{"compound": "2H-S2Ta", "system": "freestanding sheet, 1L", "method": "MACE-MPA-0 (machine-learned potential)", "remark": "doubtful: it includes the strain energy of another functional's geometry", "E_form [eV/atom]": -1.05}